DFT results

- ZrRhBi in F-43m: r2SCAN+rVV10 hole mass in the heaviest direction 0.53 mₑ, holes' distance to the next band at their edge 0.00 eV, electrons' least distance to the next band, among the states near their edge 0.38 eV, holes' least distance to the next band, among the states near their edge 0.00 eV
- In3SBr7 in P3m1: r2SCAN+rVV10 hole mass in the heaviest direction 7.00 mₑ, holes' distance to the next band at their edge 0.09 eV, electrons' least distance to the next band, among the states near their edge 0.29 eV, holes' least distance to the next band, among the states near their edge 0.00 eV, mean electron mass within the layers 0.29 mₑ
- palmierite-type O<sub>8</sub>Pb<sub>3</sub>V<sub>2</sub>: r²SCAN hole mass in the heaviest direction 3.39 mₑ, holes' distance to the next band at their edge 0.66 eV, electrons' least distance to the next band, among the states near their edge 0.00 eV, holes' least distance to the next band, among the states near their edge 0.41 eV, distance from the electrons' edge to the other spin's 0.00 eV, distance from the holes' edge to the other spin's 0.00 eV
- KP<sub>3</sub>Zn<sub>4</sub> in R-3m: r²SCAN hole mass in the heaviest direction 2.953 mₑ, holes' distance to the next band at their edge 0.00 eV, mean mass of the heavier carrier 0.51 mₑ
- α-SnS in Pnma: r2SCAN+rVV10 hole mass in the heaviest direction 3.65 mₑ, holes' distance to the next band at their edge 0.21 eV, electrons' least distance to the next band, among the states near their edge 0.72 eV, holes' least distance to the next band, among the states near their edge 0.00 eV, mean mass of the heavier carrier 0.48 mₑ; vs experiment: hole mass 0.95 m_e (orthorhombic, density-of-states)
- Cs<sub>2</sub>HgO<sub>2</sub> in I4/mmm: r²SCAN hole mass in the heaviest direction 2.48 mₑ, density-of-states mass of the holes 5.04 mₑ, holes' distance to the next band at their edge 0.17 eV, holes' least distance to the next band, among the states near their edge 0.00 eV
- Ga4Se3S in R3m: r2SCAN+rVV10 hole mass in the heaviest direction 1.78 mₑ, holes' distance to the next band at their edge 1.17 eV, electrons' least distance to the next band, among the states near their edge 0.75 eV, holes' least distance to the next band, among the states near their edge 1.00 eV, mean electron mass within the layers 0.17 mₑ
- CN<sub>2</sub>Pb in Pnma: r2SCAN+rVV10 hole mass in the heaviest direction 2.21 mₑ, holes' distance to the next band at their edge 0.54 eV, electrons' least distance to the next band, among the states near their edge 0.00 eV, holes' least distance to the next band, among the states near their edge 0.00 eV, limited density-of-states mass of the electrons 0.89 mₑ
- CaGeSe<sub>2</sub> in Pm: r2SCAN+rVV10 hole mass in the heaviest direction 0.63 mₑ, holes' distance to the next band at their edge 2.04 eV, electrons' least distance to the next band, among the states near their edge 0.47 eV, holes' least distance to the next band, among the states near their edge 1.92 eV, distance from the electrons' edge to the other spin's 0.00 eV, distance from the holes' edge to the other spin's 0.00 eV
- tetragonal zircon BiO<sub>4</sub>V: r²SCAN hole mass in the heaviest direction 1.90 mₑ, holes' distance to the next band at their edge 0.89 eV, electrons' least distance to the next band, among the states near their edge 0.34 eV, holes' least distance to the next band, among the states near their edge 0.69 eV, distance from the electrons' edge to the other spin's 0.00 eV, distance from the holes' edge to the other spin's 0.00 eV
- CaI<sub>4</sub>Sn in Pmm2: r²SCAN hole mass in the heaviest direction 0.97 mₑ, holes' distance to the next band at their edge 0.87 eV, electrons' least distance to the next band, among the states near their edge 1.24 eV, holes' least distance to the next band, among the states near their edge 0.71 eV, mean hole mass within the layers in r2SCAN 0.56 mₑ
- Bi<sub>2</sub>Mn<sub>2</sub>Sr in P-3m1: r²SCAN hole mass in the heaviest direction 1.33 mₑ, holes' distance to the next band at their edge 0.00 eV, electrons' least distance to the next band, among the states near their edge 0.60 eV, holes' least distance to the next band, among the states near their edge 0.00 eV
- CaP<sub>2</sub>Pb<sub>2</sub> in P6<sub>3</sub>/mmc: r2SCAN+rVV10 hole mass in the heaviest direction 0.52 mₑ, holes' distance to the next band at their edge 0.98 eV, electrons' least distance to the next band, among the states near their edge 0.39 eV, holes' least distance to the next band, among the states near their edge 0.80 eV, mean mass of the heavier carrier 0.28 mₑ, contrast between the electrons' and the holes' directions 5.5
- CuLaSe<sub>2</sub> in P2<sub>1</sub>/c: r²SCAN hole mass in the heaviest direction 1.70 mₑ, holes' distance to the next band at their edge 0.15 eV, electrons' least distance to the next band, among the states near their edge 0.72 eV, holes' least distance to the next band, among the states near their edge 0.06 eV
- CaO<sub>3</sub>TeY<sub>2</sub> in P4<sub>2</sub>/mnm: r²SCAN (remark: or more) hole mass in the heaviest direction 50 mₑ
- CsCd2AsI2 in P-4m2: r2SCAN+rVV10 (remark: or more) hole mass in the heaviest direction 50 mₑ
- BaCuTe<sub>3</sub>Y in Cmcm: r²SCAN hole mass in the heaviest direction 0.952 mₑ, holes' distance to the next band at their edge 0.05 eV, complexity factor of the electrons 1.2
- KSe<sub>4</sub>Sn<sub>2</sub> in Cm: r2SCAN+rVV10 hole mass in the heaviest direction 6.03 mₑ, holes' distance to the next band at their edge 0.48 eV, electrons' least distance to the next band, among the states near their edge 0.52 eV, holes' least distance to the next band, among the states near their edge 0.25 eV, greatest mass of either carrier in any direction 6.03 mₑ
- Cl<sub>2</sub>Hg in R-3m: r2SCAN+rVV10 hole mass in the heaviest direction 2.199 mₑ, holes' distance to the next band at their edge 0.02 eV, mean hole mass within the layers 2.20 mₑ
- HgS<sub>4</sub>Tl<sub>2</sub>Zn in P3m1: r2SCAN+rVV10 hole mass in the heaviest direction 1.05 mₑ, holes' distance to the next band at their edge 0.53 eV, electrons' least distance to the next band, among the states near their edge 1.51 eV, holes' least distance to the next band, among the states near their edge 0.32 eV, mean mass of the heavier carrier 0.69 mₑ, contrast between the electrons' and the holes' directions 1.3
- CsH in Pm-3m: r2SCAN+rVV10 hole mass in the heaviest direction 0.54 mₑ, holes' distance to the next band at their edge 3.00 eV, electrons' least distance to the next band, among the states near their edge 0.00 eV, holes' least distance to the next band, among the states near their edge 3.00 eV, mean mass of the heavier carrier 0.54 mₑ, ratio of the heavier carrier's mean mass to the lighter one's 1.01
- AsLaO<sub>4</sub> in I4<sub>1</sub>/a: r²SCAN hole mass in the heaviest direction 7.06 mₑ, holes' distance to the next band at their edge 0.00 eV, electrons' least distance to the next band, among the states near their edge 0.45 eV, holes' least distance to the next band, among the states near their edge 0.00 eV
- HgKLiS<sub>2</sub> in P3m1: r²SCAN hole mass in the heaviest direction 2.84 mₑ, holes' distance to the next band at their edge 0.00 eV, least vertical distance from the electrons' band to the next, near its edge 3.47 eV, holes' least distance to the next band, among the states near their edge 0.00 eV, distance from the electrons' edge to the other spin's 0.00 eV, distance from the holes' edge to the other spin's 0.00 eV
- scheelite-type MoO<sub>4</sub>Sr in I4<sub>1</sub>/a: r²SCAN hole mass in the heaviest direction 12.31 mₑ, holes' distance to the next band at their edge 0.00 eV, electrons' least distance to the next band, among the states near their edge 0.10 eV, holes' least distance to the next band, among the states near their edge 0.00 eV